{"compound": "isolated neutral As–As diatomic system", "system": "spin-polarized (unrestricted), lowest state found", "method": "scalar-relativistic r²SCAN", "expectation value of S² (0.25 Å apart)": 0.00, "expectation value of S² (0.3 Å apart)": 2.00, "expectation value of S² (0.35 Å apart)": 2.01, "expectation value of S² (0.4 Å apart)": 2.01, "expectation value of S² (0.45 Å apart)": 2.00, "expectation value of S² (0.5 Å apart)": 2.00}
{"compound": "isolated system of one neutral ruthenium atom and one neutral tellurium atom", "system": "spin-polarized (unrestricted), lowest state found", "method": "scalar-relativistic r²SCAN", "expectation value of S² (0.35 Å apart)": 2.02, "expectation value of S² (0.4 Å apart)": 6.01, "expectation value of S² (0.45 Å apart)": 2.01, "expectation value of S² (0.5 Å apart)": 6.01, "expectation value of S² (0.6 Å apart)": 2.01, "expectation value of S² (0.7 Å apart)": 2.01}
{"compound": "isolated system of one neutral potassium atom and one neutral rhodium atom", "system": "spin-polarized (unrestricted), lowest state found", "method": "scalar-relativistic r²SCAN", "expectation value of S² (1.2 Å apart)": 0.00, "expectation value of S² (1.3 Å apart)": 0.00, "expectation value of S² (1.4 Å apart)": 0.00, "expectation value of S² (1.5 Å apart)": 0.00, "expectation value of S² (1.6 Å apart)": 0.00, "expectation value of S² (1.8 Å apart)": 0.00}
{"compound": "isolated system of one neutral potassium atom and one neutral barium atom", "system": "spin-polarized (unrestricted), lowest state found", "method": "scalar-relativistic r²SCAN", "expectation value of S² (0.25 Å apart)": 0.78, "expectation value of S² (0.3 Å apart)": 1.76, "expectation value of S² (0.35 Å apart)": 1.76, "expectation value of S² (0.4 Å apart)": 0.76, "expectation value of S² (0.45 Å apart)": 0.76, "expectation value of S² (0.5 Å apart)": 0.76}
{"compound": "isolated system of one neutral chlorine atom and one neutral bismuth atom", "system": "spin-polarized (unrestricted), lowest state found", "method": "scalar-relativistic r²SCAN", "expectation value of S² (1.3 Å apart)": 2.01, "expectation value of S² (1.4 Å apart)": 2.01, "expectation value of S² (1.5 Å apart)": 2.01, "expectation value of S² (1.6 Å apart)": 2.01, "expectation value of S² (1.8 Å apart)": 2.01, "expectation value of S² (2 Å apart)": 2.01}
{"compound": "isolated system of one neutral lithium atom and one neutral arsenic atom", "system": "spin-polarized (unrestricted), lowest state found", "method": "scalar-relativistic r²SCAN", "expectation value of S² (0.8 Å apart)": 0.00, "expectation value of S² (0.9 Å apart)": 0.00, "expectation value of S² (1 Å apart)": 0.00, "expectation value of S² (1.1 Å apart)": 0.00, "expectation value of S² (1.2 Å apart)": 0.00, "expectation value of S² (1.3 Å apart)": 0.00}
{"compound": "an isolated pair of neutral Re atoms", "system": "lowest electronic state found, spin-unrestricted", "method": "scalar-relativistic r²SCAN", "expectation value of S² (1.6 Å apart)": 2.02, "expectation value of S² (1.8 Å apart)": 2.02, "expectation value of S² (2 Å apart)": 2.65}
{"compound": "isolated system of one neutral potassium atom and one neutral copper atom", "system": "spin-polarized (unrestricted), lowest state found", "method": "scalar-relativistic r²SCAN", "expectation value of S² (0.5 Å apart)": 2.01, "expectation value of S² (0.6 Å apart)": 2.01, "expectation value of S² (0.7 Å apart)": 0.00, "expectation value of S² (0.8 Å apart)": 0.00, "expectation value of S² (0.9 Å apart)": 0.00, "expectation value of S² (1 Å apart)": 0.00}